First-principles data

When the (0001) face of Mo₃Ta₂ in R-3m (4.6 Å thick film) is calculated with DFT-PBEsol, the WF is 3.70 eV.
We ran DFT-r2SCAN on Bi₂Au₂O₂SeS in Imma and found that its crystal density is 10.38 g/cm³, its mean nearest-neighbour distance is 2.400 Å, its lattice parameter a is 5.662 Å, its unit-cell parameter b is 5.691 Å, its lattice constant c is 18.96 Å and its avg. distance from S to its 2 NNs is 2.403 Å.
When P substituting for Se (site 1 of 4) in 4H-NbSe2 in P-6m2 (1 in 24) is calculated with r2SCAN+D3(BJ), the substitution energy is 1.48 eV.
When the (010) face of WMgCa₂N₄ in Pmn2₁ (12.8 Å thick film) is calculated with HISS, the valence band maximum below the vacuum level is 3.90 eV.